Simulation summary

According to HSE06, Cs2WO2S2 (space group C2/c) has a calculated energy band gap of 3.82 eV.

According to HLE17, Rb2MgGeTe4 (space group I-42m) (-0.8% biaxial strain in the (100) plane) has a calculated energy band gap of 1.28 eV.

At the r2SCAN level, cubic Ba₃Ca (space group Pm-3m) shows a calculated energy band gap of 0.00 eV.

At the r2SCANh level, orthorhombic Cd₄ZnS₄Te (space group Imm2) shows a calculated energy band gap of 1.38 eV.

According to HSE06, monoclinic Nb₃Si₅As (space group C2) has a calculated energy band gap of 0.00 eV.

At the HISS level, orthorhombic Zn₃S₂Te (space group Imm2) shows a calculated energy band gap of 2.59 eV.

According to revPBE0, orthorhombic Ga₂AlNP₂ (space group Imm2) (ε_biax = -2% in the (001) plane) has a calculated energy band gap of 1.70 eV.

According to vdW-DF-cx, tetragonal zirconium tetrachloride (space group I-42m) has a calculated energy band gap of 4.13 eV.

At the WC level, Ca2PtO4 (space group Cmmm) shows a calculated energy band gap of 1.32 eV.

At the r2SCAN+D3(BJ) level, trigonal CsKNaAs (space group P-3m1) shows a calculated energy band gap of 0.58 eV.

At the HSE12 level, Ca2Pt5AuAl4 (space group Cmmm) (+1.5% uniaxial strain along [001]) shows a calculated energy band gap of 0.00 eV.

According to rev-vdW-DF2, B6NP5 (space group P3m1) has a calculated energy band gap of 0.96 eV.